Calculated properties

compound & space group & method & result \\
\hline
K2ZnP2O7 & #136 & r2SCAN & electrons per atom (filled shells, K 3p) 6.0; band centre from the valence band top (filled shells, K 3p) -10.93 eV; electrons per atom (filled shells, Zn 3d) 9.9; band centre from the valence band top (filled shells, Zn 3d) -3.91 eV; electrons per atom (filled shells, P 3p) 1.1; band centre from the valence band top (filled shells, P 3p) -5.02 eV \\
Ca4AsTe2Cl & P2/m & r2SCAN+rVV10 & electrons per atom (filled shells, As 4s) 1.8; band centre from the valence band top (filled shells, As 4s) -9.22 eV; electrons per atom (filled shells, As 4p) 5.0; band centre from the valence band top (filled shells, As 4p) -1.00 eV; electrons per atom (filled shells, Te 5s) 1.8; band centre from the valence band top (filled shells, Te 5s) -10.70 eV \\
LaY4Te6 & Cmcm & r2SCAN+rVV10 & electrons per atom (filled shells, La 5d) 1.9; electrons per atom (filled shells, La 4f) 0.2; band centre from the Fermi level (filled shells, La 4f) -2.43 eV; electrons per atom (filled shells, Y 4d) 2.2; electrons per atom (filled shells, Te 5s) 1.7; band centre from the Fermi level (filled shells, Te 5s) -12.35 eV \\
Ca-Pt-Zn-Sn compound Ca2Pt4ZnSn3 & #115 & r2SCAN & electrons per atom (filled shells, Pt 5d) 9.2; band centre from the Fermi level (filled shells, Pt 5d) -3.49 eV; electrons per atom (filled shells, Zn 3d) 10; band centre from the Fermi level (filled shells, Zn 3d) -7.32 eV; electrons per atom (filled shells, Sn 5s) 1.5; band centre from the Fermi level (filled shells, Sn 5s) -8.02 eV \\
Y2PtZn & P21/m & r2SCAN & electrons per atom (filled shells, Y 4d) 2.2; band centre from the Fermi level (filled shells, Y 4d) -2.06 eV; electrons per atom (filled shells, Pt 5d) 9.0; band centre from the Fermi level (filled shells, Pt 5d) -3.55 eV; electrons per atom (filled shells, Zn 3d) 9.9; band centre from the Fermi level (filled shells, Zn 3d) -7.41 eV \\
barium palladium silicide BaPd3Si2 & #12 & r2SCAN & electrons per atom (filled shells, Ba 5p) 6.0; band centre from the Fermi level (filled shells, Ba 5p) -13.62 eV; electrons per atom (filled shells, Pd 4d) 9.3; band centre from the Fermi level (filled shells, Pd 4d) -3.57 eV; electrons per atom (filled shells, Si 3p) 3.0; band centre from the Fermi level (filled shells, Si 3p) -3.40 eV \\
La8Ge3Sb3 & C2 & r2SCAN+rVV10 & electrons per atom (filled shells, La 5d) 2.1; band centre from the Fermi level (filled shells, La 5d) -2.08 eV; electrons per atom (filled shells, La 4f) 0.1; band centre from the Fermi level (filled shells, La 4f) -1.55 eV; electrons per atom (filled shells, Ge 4s) 1.4; band centre from the Fermi level (filled shells, Ge 4s) -7.81 eV \\
C16H14ClNO3S & #1 & r2SCAN+rVV10 & electrons per atom (filled shells, N 2p) 3.6; band centre from the valence band top (filled shells, N 2p) -3.95 eV; electrons per atom (filled shells, S 3p) 3.8; band centre from the valence band top (filled shells, S 3p) -3.73 eV; electrons per atom (filled shells, Cl 3p) 5.1; band centre from the valence band top (filled shells, Cl 3p) -3.62 eV \\
C10H15NO2S & #4 & r2SCAN+rVV10 & electrons per atom (filled shells, C 2p) 3.0; band centre from the valence band top (filled shells, C 2p) -3.41 eV; electrons per atom (filled shells, H 1s) 0.7; band centre from the valence band top (filled shells, H 1s) -4.19 eV; electrons per atom (filled shells, O 2p) 4.8; band centre from the valence band top (filled shells, O 2p) -2.59 eV \\
La3Sb2Se & #164 & r2SCAN+rVV10 & electrons per atom (filled shells, Sb 5p) 3.7; band centre from the Fermi level (filled shells, Sb 5p) -2.24 eV; electrons per atom (filled shells, Se 4p) 4.5; band centre from the Fermi level (filled shells, Se 4p) -4.26 eV \\
V4Mn3Co & Pmmm & r2SCAN & electrons per atom (filled shells, V 3d) 3.9; band centre from the Fermi level (filled shells, V 3d) -2.11 eV; electrons per atom (filled shells, Mn 3d) 5.8; band centre from the Fermi level (filled shells, Mn 3d) -2.55 eV; electrons per atom (filled shells, Co 3d) 7.8; band centre from the Fermi level (filled shells, Co 3d) -2.42 eV \\
PdCu14Zn & Amm2 & r2SCAN & electrons per atom (filled shells, Pd 4d) 9.5; band centre from the Fermi level (filled shells, Pd 4d) -3.41 eV; electrons per atom (filled shells, Cu 3d) 9.8; band centre from the Fermi level (filled shells, Cu 3d) -2.93 eV; electrons per atom (filled shells, Zn 3d) 10; band centre from the Fermi level (filled shells, Zn 3d) -7.63 eV \\